DFT results

* SrNi2Ga3 in P6/mmm: r²SCAN theoretical density 6.845 g/cm3, average distance from each atom to its closest neighbor 2.607 angstrom, cell parameter a 5.483 angstrom, unit-cell parameter c 3.858 angstrom, average nearest-neighbor distance at the 8-coordinate Ga site 2.619 angstrom
* AuGa in P2_1/m, #11: GGA-PBEsol theoretical density 12.92 g/cm3, average distance from each atom to its closest neighbor 2.579 angstrom, cell parameter a 3.591 angstrom, lattice constant b 3.670 angstrom, unit-cell parameter c 5.206 angstrom, lattice parameter β (conventional cell) 92.39 °
* CoRh7 in Fm-3m, #225: r²SCAN (remark: not the ground state) theoretical density 11.98 g/cm3, average distance from each atom to its closest neighbor 2.673 angstrom, cell parameter a 7.561 angstrom, average nearest-neighbor distance at the 12-coordinate Rh site 2.673 angstrom
* BaRuN in P4_2/mmc, #131: r²SCAN theoretical density 6.694 g/cm3, average distance from each atom to its closest neighbor 2.222 angstrom, cell parameter a 3.762 angstrom, unit-cell parameter c 8.849 angstrom, average nearest-neighbor distance at the 2-coordinate Ru site 1.881 angstrom
* Pb5HgSe6 in C2/m: HSE theoretical density 8.315 g/cm3, average distance from each atom to its closest neighbor 2.954 angstrom, cell parameter a 7.496 angstrom, lattice constant b 12.87 angstrom, unit-cell parameter c 7.533 angstrom, lattice parameter β (conventional cell) 109.9 °
* Ta4Cr3RuN4 in I4mm: r²SCAN theoretical density 12.76 g/cm3, average distance from each atom to its closest neighbor 2.101 angstrom, cell parameter a 4.252 angstrom, unit-cell parameter c 14.92 angstrom, average Cr nearest-neighbor distance 2.070 angstrom, average Ru nearest-neighbor distance 2.088 angstrom
* ZnPbPAs in R3m: r²SCAN theoretical density 6.244 g/cm3, average distance from each atom to its closest neighbor 2.498 angstrom, cell parameter a 4.121 angstrom, unit-cell parameter c 20.53 angstrom, average nearest-neighbor distance at the 4-coordinate Pb site 2.675 angstrom
* boron monoselenide in R3m, #160: r²SCAN+rVV10 theoretical density 4.571 g/cm3, average distance from each atom to its closest neighbor 1.901 angstrom, cell parameter a 3.239 angstrom, unit-cell parameter c 21.54 angstrom, average nearest-neighbor distance at the 3-coordinate Se site 2.092 angstrom
* HfRuSn in F-43m, #216: r²SCAN theoretical density 10.51 g/cm3, average distance from each atom to its closest neighbor 2.734 angstrom, cell parameter a 6.314 angstrom, average nearest-neighbor distance at the 8-coordinate Ru site 2.734 angstrom
* B2NSb in I-42d, #122: r²SCAN theoretical density 5.916 g/cm3, average distance from each atom to its closest neighbor 1.833 angstrom, cell parameter a 4.528 angstrom, unit-cell parameter c 8.617 angstrom, average nearest-neighbor distance at the 4-coordinate Sb site 2.236 angstrom
* Mg3ZnSi2O8 in Cm, #8: HSE theoretical density 4.383 g/cm3, average distance from each atom to its closest neighbor 1.847 angstrom, cell parameter a 9.405 angstrom, lattice constant b 2.760 angstrom, unit-cell parameter c 9.415 angstrom, lattice parameter β (conventional cell) 90.01 °
* AlZr3 in P-6m2, #187: r²SCAN theoretical density 5.675 g/cm3, average distance from each atom to its closest neighbor 3.066 angstrom, cell parameter a 3.185 angstrom, unit-cell parameter c 10.02 angstrom, average nearest-neighbor distance at the 12-coordinate Al site 3.106 angstrom; vs experiment: AlZr3 (Pm-3m): density = 5.971 g/cm³ (X-ray density)
* ordered SiSe1.5S0.5 in P2_1, #4: HSE06+D3 theoretical density 3.371 g/cm3, average distance from each atom to its closest neighbor 2.202 angstrom, cell parameter a 6.033 angstrom, lattice constant b 8.284 angstrom, unit-cell parameter c 6.558 angstrom, lattice parameter β (conventional cell) 102.3 °
* TiWGe in I4mm, #107: GGA-PBEsol theoretical density 11.10 g/cm3, average distance from each atom to its closest neighbor 2.706 angstrom, cell parameter a 3.296 angstrom, unit-cell parameter c 8.383 angstrom, average nearest-neighbor distance at the 10-coordinate Ge site 2.734 angstrom
* La2Ti2GeO9 in C2/m, #12: HSE theoretical density 5.478 g/cm3, average distance from each atom to its closest neighbor 1.893 angstrom, cell parameter a 17.07 angstrom, lattice constant b 5.807 angstrom, unit-cell parameter c 7.735 angstrom, lattice parameter β (conventional cell) 111.0 °
* LuGaSe2 in Pm: GGA-PBEsol theoretical density 8.129 g/cm3, average distance from each atom to its closest neighbor 2.620 angstrom, cell parameter a 3.871 angstrom, lattice constant b 4.013 angstrom, unit-cell parameter c 5.630 angstrom, lattice parameter β (conventional cell) 109.9 °
* TaVSn2 in Imm2, #44: r²SCAN theoretical density 9.054 g/cm3, average distance from each atom to its closest neighbor 2.790 angstrom, cell parameter a 9.466 angstrom, lattice constant b 9.720 angstrom, unit-cell parameter c 5.613 angstrom, average distance between V and its 10 nearest neighbours 2.824 angstrom
* CaCo3SnGe in P-6m2, #187: GGA-PBEsol theoretical density 7.190 g/cm3, average distance from each atom to its closest neighbor 2.513 angstrom, cell parameter a 5.403 angstrom, unit-cell parameter c 3.729 angstrom, average nearest-neighbor distance at the 8-coordinate Co site 2.567 angstrom
* WSi3O8 in Immm, #71: r²SCAN theoretical density 6.303 g/cm3, average distance from each atom to its closest neighbor 1.797 angstrom, cell parameter a 5.704 angstrom, lattice constant b 5.945 angstrom, unit-cell parameter c 6.155 angstrom, average nearest-neighbor distance at the 6-coordinate Si site 1.812 angstrom
* Hf2RhPt3 in P4mm: r²SCAN theoretical density 17.08 g/cm3, average distance from each atom to its closest neighbor 2.772 angstrom, cell parameter a 3.377 angstrom, unit-cell parameter c 8.911 angstrom, average nearest-neighbor distance at the 10-coordinate Pt site 2.857 angstrom
* Ta2Pd in Fmmm, #69: r²SCAN theoretical density 15.48 g/cm3, average distance from each atom to its closest neighbor 2.777 angstrom, cell parameter a 3.652 angstrom, lattice constant b 4.290 angstrom, unit-cell parameter c 12.82 angstrom, shortest Pd–X distance (X any atom) 2.777 angstrom
* cadmium monoxide in Pm-3m, #221: r²SCAN theoretical density 8.744 g/cm3, average distance from each atom to its closest neighbor 2.511 angstrom, cell parameter a 2.900 angstrom, shortest Cd–X distance (X any atom) 2.511 angstrom; vs experiment: CdO (cubic, Fm-3m): density = 8150 kg/m³ (298 K)
* RbNa2CuSe2 in I4mm, #107: GGA-PBEsol theoretical density 3.247 g/cm3, average distance from each atom to its closest neighbor 2.648 angstrom, cell parameter a 4.975 angstrom, unit-cell parameter c 14.59 angstrom, average nearest-neighbor distance at the 4-coordinate Na site 2.872 angstrom
* MoNi3 in Pmmm: r²SCAN theoretical density 9.682 g/cm3, average distance from each atom to its closest neighbor 2.465 angstrom, cell parameter a 2.578 angstrom, lattice constant b 3.610 angstrom, unit-cell parameter c 5.013 angstrom, shortest Mo–X distance (X any atom) 2.506 angstrom